With rev-vdW-DF2 on r2SCAN+rVV10 geometries, we obtain for single Ni atom on freestanding monolayer 1H-WS₂ with one W and three adjacent S atoms removed from the upper face (remark: the same calculation in r2SCAN+rVV10 missed its lab check) a binding energy (at its deepest site, against the free atom, positive if bound) of 5.36 eV, an energy relative to the free atom (at the transition state for passing through) of -5.32 eV, an energy relative to an adatom on the pristine sheet (at its deepest site) of -2.20 eV and an energy relative to an adatom on the pristine sheet (at the transition state for passing through) of -2.15 eV. Calculations on one Li atom on free-standing pristine monolayer GaSe with r2SCAN+rVV10 (remark: this method missed its lab check; may not be converged) yield a binding energy (at its deepest site, against the free atom, positive if bound) of 0.99 eV, an energy relative to the free atom (at the transition state for passing through) of -0.03 eV, an energy relative to bulk Li (at its deepest site) of 0.63 eV and an energy relative to bulk Li (at the transition state for passing through) of 1.59 eV. With rev-vdW-DF2 on r2SCAN+rVV10 geometries, we obtain for one niobium atom on an unsupported, defect-free monolayer of 1T-HfS₂ (remark: the same calculation in r2SCAN+rVV10 missed its lab check; may not be converged) a binding energy (at its deepest site, against the free atom, positive if bound) of 5.27 eV and an energy relative to the free atom (at the transition state for passing through) of -2.58 eV. With r2SCAN, we obtain for the P-P pair (P on Cu's site) in Cu [Fm3̄m] (108 atoms in the defect-free supercell) (remark: this method missed its lab check on indium's pairs in Cu and Ag; the two sharing one site, which wasn't tried, may be lower) a binding energy (of the most stable configuration found, positive if they attract) of 0.026 eV. With rev-vdW-DF2 on r2SCAN+rVV10 geometries, we obtain for one zinc atom on an unsupported 1H-phase MoS₂ monolayer with one sulfur vacancy on the upper side (remark: the same calculation in r2SCAN+rVV10 missed its lab check) a binding energy (at its deepest site, against the free atom, positive if bound) of 0.51 eV, an energy relative to the free atom (at the transition state for passing through) of 4.43 eV, an energy relative to an adatom on the pristine sheet (at its deepest site) of -0.36 eV and an energy relative to an adatom on the pristine sheet (at the transition state for passing through) of 4.58 eV. With RPBE on r2SCAN+rVV10 geometries, we obtain for lone Ti atom on a free-standing 1H-MoS₂ sheet, one layer thick, with Re substituting for one Mo (remark: the same calculation in r2SCAN+rVV10 missed its lab check; a lower state that displaces an atom of the sheet isn't counted) a binding energy (at its deepest site, against the free atom, positive if bound) of 2.76 eV and an energy relative to an adatom on the pristine sheet (at its deepest site) of -0.68 eV. With r2SCAN+rVV10, we obtain for one Ta atom on free-standing monolayer GaSe with one Se vacancy in the upper face (remark: this method missed its lab check; the atom pulls one of the sheet's from its place) a binding energy (at its deepest site, against the free atom, positive if bound) of 6.79 eV, an energy relative to the free atom (at the transition state for passing through) of -4.48 eV, an energy relative to bulk Ta (at its deepest site) of 1.52 eV, an energy relative to bulk Ta (at the transition state for passing through) of 3.82 eV, an energy relative to an adatom on the pristine sheet (at its deepest site) of -5.41 eV and an energy relative to an adatom on the pristine sheet (at the transition state for passing through) of -3.10 eV. With RPBE on rev-vdW-DF2 geometries, we obtain for one Sc atom on a perfect, vacancy-free 1H-NbS₂ ML sheet (freestanding) (remark: the same calculation in r2SCAN+rVV10 missed its lab check) a binding energy (at its deepest site, against the free atom, positive if bound) of 6.15 eV and an energy relative to the free atom (at the transition state for passing through) of -2.56 eV.